DFT results

MACE-MPA-0 (machine-learned potential) predicts that a neutral vacant Ge site in Ba4GeP in P4/mmm, No. 123 (supercell size: 24 atoms, reference: pure elements) has a defect formation energy of 2.3 eV.

DFT-PBEsol gives neutral Co on the Mo site in AlCo5MoTa in Amm2, No. 38 (supercell size: 32 atoms, reference: pure elements) a defect formation energy of 0.6 eV.

DFT-r2SCAN predicts that a neutral vacant Mg site in ordered Mg0.5Hg0.5Se in P21/m, No. 11 (supercell size: 32 atoms, reference: pure elements) has a defect formation energy of 4.5 eV.

DFT-HSE06 predicts that a neutral vacant O site (next to 1 Cr, 1 Mn and 1 W) in WCr2MnO8 in Cmmm, No. 65 (supercell size: 24 atoms, reference: pure elements) (remark: not the ground state; doubtful: it includes the strain energy of another functional's geometry) has a defect formation energy of 2.5 eV.

r2SCAN+SOC predicts that a neutral vacant Ag site (4-fold site) in Ag3As2O8 in P-1, No. 2 (supercell size: 26 atoms, reference: pure elements) (remark: doubtful: it includes the strain energy of another functional's geometry) has a defect formation energy of 2.3 eV.

WC gives a neutral interstitial O atom in Hf5Si4 in P-31m, No. 162 (supercell size: 54 atoms, chemical potential limit: Si-rich) (remark: doubtful: it includes the strain energy of another functional's geometry) a defect formation energy of -2.7 eV.

DFT-PBEsol predicts that a neutral vacant Pd site (14-fold site) in Pd5La2Ge2 in P4/mmm, No. 123 (supercell size: 36 atoms, reference: pure elements) has a defect formation energy of 1.8 eV.

HSE06+D3(BJ) gives a neutral vacant Se site (site 2 of 7) in ordered In0.875Ga0.125Se0.875S0.125 in Pm, No. 6 (supercell size: 32 atoms, reference: pure elements) (remark: doubtful: it includes the strain energy of another functional's geometry) a defect formation energy of 2.9 eV.

DFT-r2SCAN predicts that neutral Ga on the Mg site in Ga2PdY3Mg3 in P31m, No. 157 (supercell size: 27 atoms, reference: pure elements) has a defect formation energy of -0.7 eV.

SOGGA gives a neutral vacant As site (site 1 of 3) in Al6PAs3Sb2 in P3m1, No. 156 (supercell size: 48 atoms, reference: pure elements) a defect formation energy of 3.0 eV.

DFT-PBEsol gives a neutral vacant As site (next to 4 Ga) in ordered In0.6Ga0.4As0.4Sb0.6 in Imm2, No. 44 (supercell size: 30 atoms, reference: pure elements) a defect formation energy of 2.4 eV.

DFT-r2SCAN gives neutral interstitial Zn in ordered Cd0.375Zn0.625S0.5Se0.5 in P3m1, No. 156 (supercell size: 48 atoms, reference: pure elements) a defect formation energy of 2.0 eV.